DFT results

At the r2SCAN level, LaMg2Pd4Zn (R-3m, #166) shows a ρλ along the worst axis of 13.7 ×10⁻¹⁶ Ω m².

According to r2SCAN, Sc3NiPd (P2_1/m, #11) has a ρλ along the worst axis of 29.7 ×10⁻¹⁶ Ω m².

According to r2SCAN, Sc8CN3S4 (R-3m) has a ρλ along the worst axis of 25.7 ×10⁻¹⁶ Ω m².

According to r2SCAN, ZrTaAlC (P-6m2, #187) has a ρλ along the worst axis of 20.7 ×10⁻¹⁶ Ω m².

According to r2SCAN, Hf2CrIn (P4/mmm, #123) has a ρλ along the worst axis of 54.7 ×10⁻¹⁶ Ω m².

At the r2SCAN level, Sc6Ni5Cu (Cmmm) shows a ρλ along the worst axis of 9.04 ×10⁻¹⁶ Ω m².

At the r2SCAN level, Fe (iron) (R-3m, #166) shows a ρλ along the worst axis of 9.31 ×10⁻¹⁶ Ω m² and a transport spin polarization of 70 %.

According to r2SCAN, Co4GeB (Pnma, #62) has a ρλ along the worst axis of 65.8 ×10⁻¹⁶ Ω m².

At the r2SCAN level, Mg4PdCu2 (R-3m, #166) shows a ρλ along the worst axis of 12.8 ×10⁻¹⁶ Ω m².

At the r2SCAN level, V3MoMn4 (Pmmm, #47) shows a ρλ along the worst axis of 12.5 ×10⁻¹⁶ Ω m² and a transport spin polarization of 29 %.

According to r2SCAN, CaPd3Si2 (Imma, #74) has a ρλ along the worst axis of 23.3 ×10⁻¹⁶ Ω m².

According to r2SCAN, La2MnPd3Ge4 (P-4m2) has a ρλ along the worst axis of 87.7 ×10⁻¹⁶ Ω m².

According to r2SCAN, Ca8GaAl2 (C2/m) has a ρλ along the worst axis of 135 ×10⁻¹⁶ Ω m² and a transport spin polarization of 57 %.

At the r2SCAN level, Y2Pd4InGa3 (P-4m2, #115) shows a ρλ along the worst axis of 19.9 ×10⁻¹⁶ Ω m².

According to r2SCAN, Sr3Au4Zn2 (C2/m, #12) has a ρλ along the worst axis of 25.4 ×10⁻¹⁶ Ω m².

According to r2SCAN, TiZnGaAl (Pmmm, #47) has a ρλ along the worst axis of 14.9 ×10⁻¹⁶ Ω m².

At the r2SCAN level, Ca2RhIr3Ga4 (P-4m2, #115) shows a ρλ along the worst axis of 40.2 ×10⁻¹⁶ Ω m².

At the r2SCAN level, Y4TaN5 (I4, #79) shows a ρλ along the worst axis of 17.8 ×10⁻¹⁶ Ω m².

According to r2SCAN, Ba3Mg2Al7 (R-3m, #166) has a ρλ along the worst axis of 24.2 ×10⁻¹⁶ Ω m².

At the r2SCAN level, La2Ir4AlSn3 (P-4m2, #115) shows a ρλ along the worst axis of 25.5 ×10⁻¹⁶ Ω m².

At the r2SCAN level, Sc6MgFe2 (Immm, #71) shows a ρλ along the worst axis of 38.1 ×10⁻¹⁶ Ω m² and a transport spin polarization of 31 %.

According to r2SCAN, V14MoRu (P4/mmm, #123) has a ρλ along the worst axis of 5.38 ×10⁻¹⁶ Ω m² and a transport spin polarization of -3 %.

According to r2SCAN, La2RuRh3Sb4 (P-4m2, #115) has a ρλ along the worst axis of 41.2 ×10⁻¹⁶ Ω m².

According to r2SCAN, La2Pd2Cu (Immm) has a ρλ along the worst axis of 19.1 ×10⁻¹⁶ Ω m².